wurtzite Al0.67Sc0.33N co-doped with Ca (4.17% of cation sites) and Ti (4.17% of cation sites), σ = 0, monodomain, single SQS configuration, Al28Sc16Ti2Ca2N48 | r2SCAN+rVV10 (remark: not checked against measurements) | piezoelectric stress coefficient e33: 2.59 C m⁻² | piezoelectric stress coefficient e31: -0.68 C m⁻² | piezoelectric stress coefficient e15: -0.25 C m⁻² | thin-film piezoelectric stress constant e31,f (clamped): -2.49 C m⁻²
amorphous In-Ga-Zn oxide (In:Ga:Zn = 2:1:1), H atom (neighbours Ga at 1.64 Å (which has 3 O), In at 2.08 Å (5 O), Zn at 2.25 Å (4 O); nearest O at 2.58 and 2.63 Å) at an O vacancy holding one H (charge +1; as H on metal; the missing O was bonded to 1 In, 1 Ga and 1 Zn; nearest metals Ga at 1.7 Å, Zn at 2.1 Å, In at 2.1 Å, In at 3.6 Å and In at 3.8 Å) | LAK on r2SCAN geometries (remark: such values missed their lab check, which had only other elements; a learned potential made the glass) | NQCC C_Q for ²H: 0.073 MHz | η_Q: 0.27
clean GaAs (111)B substrate with the (2×2) surface structure, neutral In atom on Ga's site, cell cross-section 1.66 nm² parallel to the surface | r2SCAN+rVV10 | mean In–host bond distance with In in the 2nd atomic layer: 2.63 angstrom | mean length of the In atom's bonds to the host (in the fourth atomic layer): 2.60 Å | average bond length between an In atom in the sixth atomic layer and its host neighbors: 2.59 angstrom
process e⁻ + GeF2(NH2)2 → GeF2(NH2)⁻ + NH2 (DEA, gas phase) | PBE0-D3(BJ)//ωB97X-D3(BJ) (remark: not checked against measurements) | thermodynamic threshold (T = 0 K): 0.99 eV
aqueous conversion of [In(C3H6NO3)(H2O)4]²⁺ (octahedral, singlet, ligand bound by 1 amine N and 1 carboxyl O, protonated at alcohol O) to [In(C3H7NO3)(OH)(H2O)4]²⁺ (octahedral, singlet, ligand bound by 1 carboxyl O, protonated at alcohol O and amine N), balanced by liquid water; ligand, in any protonation state: L-serinate | ωB97M-V/SMD//B3LYP-D4 with no outer waters (remark: not checked against measurements) | Gibbs energy change under standard-state conditions at 25 °C: 12.0 kJ mol⁻¹
Si(100)-(2×1), with one OH and one H on each dimer, and every OH on the same side of the row, reaction O-H* + O-Si(SiCl3)Cl2* → (O)2Si(SiCl3)Cl* + HCl (later ligand exchange; following O-H* + Si2Cl6 → O-Si(SiCl3)Cl2* + HCl; the grafted Si is bonded to one O of the surface; SiCl3 = trichlorosilyl), 1.18 nm² cell | transition-state theory on rev-vdW-DF2//r2SCAN+rVV10 (remark: r2SCAN+rVV10 missed its lab check on barriers; may be largely strain) | log10(k/s⁻¹) at 100 °C: -2.8 | log10(k/s⁻¹) at 200 °C: 0.2 | log10(k/s⁻¹) at 300 °C: 2.1 | log10(k/s⁻¹) at 400 °C: 3.5
amorphous In-Ga oxide (In:Ga = 2:1), In atom (bonded to 5 O at 2.09 to 2.27 Å), defect-free, quenched sample 1 | LAK on r2SCAN geometries (remark: such values missed their lab check, which had only other elements; a learned potential made the glass) | C_Q (e²qQ/h) of ¹¹⁵In: 237 MHz
Ge-doped GaN (P63mc, 2.78% of Ga sites substituted, 1.2×10²¹ cm⁻³), without spin-orbit coupling, periodic arrangement of neutral dopant atoms, undoped bulk r2SCAN cell dimensions | LAK on r2SCAN geometries (remark: not checked against measurements) | M_rms·V_cell for dopant scattering of electrons (q = 0.61 Å⁻¹, states 1.21 eV from E_c): 73 eV Å³
amorphous indium gallium oxide with an atomic In:Ga ratio of 3:1, In atom (neighbours O at 2.07, 2.12, 2.17, 2.27 and 2.30 Å; nearest metal Ga at 3.10 Å; 4.79 Å from the defect) at an O vacancy (charge +1; the missing O was bonded to 2 In and 1 Ga; nearest metals Ga at 1.8 Å, In at 2.5 Å, In at 2.6 Å, Ga at 2.9 Å and In at 3.6 Å) | r2SCAN (remark: a learned potential made the glass; it may ionize in a larger cell; this form is never the stable one in HSE06) | s-orbital spin population in the atom's PAW sphere: 0.002 electrons | α minus β p-electron population in the atom's PAW sphere: 0.001 electrons | n_d↑ − n_d↓ in the atom's PAW sphere: 0.001 electrons
CuAl2 (I4/mcm), Mn migration by the vacancy mechanism, on Al's site, paired with a vacancy of Al, rich limits set by the pure elements or spontaneous vacancies, ignoring other compounds | r2SCAN (remark: this method missed its lab check; an upper bound; diffusion in real samples may be far faster) | activation energy of diffusion with equilibrium vacancies, Cu-rich: 1.66 eV | activation energy of diffusion with equilibrium vacancies, Al-rich: 1.90 eV
monoclinic HfO2, point defect Ni_{Hf}, charge +1, spin 1/2, about C1 symmetry, nucleus: O with 3 Hf at 2.03 to 2.16 Å, 3.01 Å from the atom with the most spin | HSE06 (remark: a lower, rearranged state exists; the ground state is unsure) | ¹⁷O principal hyperfine coupling constant (smallest in magnitude): 0.35 MHz | ¹⁷O HFC principal value A_ii (second largest in magnitude): 0.56 MHz | oxygen-17 hyperfine interaction tensor eigenvalue farthest from zero: -9.62 MHz | A_iso^core(¹⁷O): 2.67 MHz
monoclinic ZrO2 (P2_1/c), V_{O}-Ge_{Zr} pair, lowest-energy configuration for each charge state | HSE06 (remark: the supercell may bias an open shell's anisotropy; not checked against measurements) | (0/-1) charge transition level above the VBM at -1.5% hydrostatic volume change: 4.202 eV | (0/-1) charge transition level above the VBM at +1.5% hydrostatic volume change: 4.184 eV | CTL (0/-1) referenced to the valence band edge, -2% in-plane biaxial strain on (001): 4.347 eV | CTL (0/-1) referenced to the valence band edge, +2% in-plane biaxial strain on (001): 4.145 eV | CTL (0/-1) referenced to the valence band edge at -1% strain, uniaxial loading along [100]: 4.259 eV | CTL (0/-1) referenced to the valence band edge at +1% strain, uniaxial loading along [100]: 4.106 eV